Computed values

Within r2SCAN+rVV10, an unsupported 16-cation-layer (011) slab cleaved from ferroelectric o-Hf0.5Zr0.5O2 (Pca21) ([001] polar axis, Hf and Zr on alternating atomic planes, pristine surfaces) (remark: not checked against measurements; it may have no barrier to the lower form; only metastable) is found to have an avg. O bond length (O CN = 2, negative polar face) of 2.00 Å, a mean net atomic charge from Bader analysis for oxygen bonded to 2 cations on the face at the negative end of the polarisation of -1.25 e, an avg. O bond length (O CN = 3, negative polar face) of 2.12 Å and a mean net atomic charge from Bader analysis for oxygen bonded to 3 cations on the face at the negative end of the polarisation of -1.31 e.
an unsupported 12-cation-layer (011) slab cleaved from ferroelectric o-ZrO2 (Pca21) (polar axis [001], coverage of 3 H2O per 38 Å² on each face, with 1 H⁺ per 38 Å² shifted from the positive face to the negative face) was studied in r2SCAN+rVV10 (remark: not checked against measurements), where its mean cation–O bond length for 2-coordinate O on the positively polarized surface equals 2.01 Å and its average Bader charge of O_2c on the P+ surface equals -1.28 e.